Within r2SCAN, a neutral Te-site vacancy (VTe) in RuTe2 (space group Pa-3) (24-atom cell, Te-rich) is found to have a formation energy of 3.72 eV.
Within vdW-DF-cx, a neutral Sn antisite on the Ge site (SnGe) in ordered Sn0.125Ge0.125Si0.75 (space group P-42m) (32-atom cell, from the pure elements) (remark: doubtful: it includes the strain energy of another functional's geometry) is found to have a formation energy of 0.46 eV.
Within optB88-vdW, a neutral Sn antisite on the Ge site (SnGe) in ordered Si0.5Ge0.25Sn0.25 (space group P3m1) (36-atom cell, from the pure elements) (remark: doubtful: it includes the strain energy of another functional's geometry) is found to have a formation energy of 0.30 eV.
Within optB88-vdW, a neutral Sn-site vacancy (VSn) in KInSn (space group F-43m) (24-atom cell, from the pure elements) (remark: doubtful: it includes the strain energy of another functional's geometry) is found to have a formation energy of 0.12 eV.
A neutral In-on-Ga antisite in InGaSe2 (space group P-6m2) (32-atom cell, from the pure elements) was studied in PBE+D3(BJ), where its formation energy equals 0.17 eV.
Within PBEsol, a neutral vanadium antisite on the Na site (site 1 of 2) in Na3VO4 (space group I-42m) (under +2.4% of biaxial strain in the (001) plane, 32-atom cell, from the pure elements) is found to have a formation energy of 2.45 eV.
Within PBE+D3(BJ), a neutral Se vacancy in HfSSe (space group P3m1) (27-atom cell, from the pure elements) is found to have a formation energy of 3.45 eV.
A neutral Ge-site vacancy (VGe) (site 1 of 3) in ordered Ge1.5Si1.5N4 (space group Pm) (28-atom cell, from the pure elements) was studied in PET-OMat-S+D3(BJ) (machine-learned potential), where its formation energy equals 9.17 eV.
A neutral Pd interstitial in PdCd3 (space group Pm-3m) (32-atom cell, Pd-rich) was studied in r2SCAN, where its formation energy equals 1.32 eV.
A neutral H-site vacancy (VH) in TiH (space group Fm-3m) (54-atom cell, H-rich) was studied in PBEsol, where its formation energy equals 0.86 eV.
A neutral N interstitial in SrGe2 (space group P-3m1) (27-atom cell, Sr-rich) was studied in PET-OMat-S (machine-learned potential), where its formation energy equals 0.43 eV.
Within MACE-MPA-0+D3(BJ) (machine-learned potential), a neutral Se vacancy in Mo2S2SeTe (space group P3m1) (24-atom cell, from the pure elements) is found to have a formation energy of 2.83 eV.